Computed values

- ordered Ta2.5Nb2.5Si3 in I-4, tetragonal: DFT-PBE density of states N(E) averaged over approximately EF ± 0.4 eV 0.398 states/eV per atom